crystal, method, decimal logarithm of the density of states at the middle of the band gap [per eV and cm²], interfacial separation energy [J/m²]
Pd/GaP(110) interface with an interlayer of 2 atomic layers of AlP, DFT-PBEsol, 13.67, 2.13
Al electrode separated from the Si(110) substrate by 2 AlP planes, DFT-PBEsol, 13.42, 2.02
Ca electrode separated from the Si(110) substrate by 3 MgS planes, DFT-PBEsol, 12.87, 1.45
Al electrode separated from the Si(110) substrate by 2 GaP planes, DFT-PBEsol, 13.68, 1.92